{"formula": "gas-phase reaction BMe2(NHMe) → BHMe2 + HN=CH2", "xc": "transition-state theory on r2SCAN-D4//PBE0-D3(BJ)", "remark": "not checked against measurements; the saddle lies below the separated products", "log10 of the high-pressure rate constant in s⁻¹ (200 °C)": -14.9, "log10 of the high-pressure rate constant in s⁻¹ (300 °C)": -10.0, "log10 of the high-pressure rate constant in s⁻¹ (400 °C)": -6.5}
{"formula": "antipolar orthorhombic ZrO₂ (space group Pbca) with substitutional germanium at 3.12% of cation sites and charge-uncompensated vacancies at 3.12% of O sites", "case": "stress-free, one quasi-random Zr31GeO62 cell", "xc": "r2SCAN+rVV10", "mean Bader charge of Ge [e]": 0.45, "mean Bader charge of Zr [e]": 2.67, "mean Bader charge of O [e]": -1.34}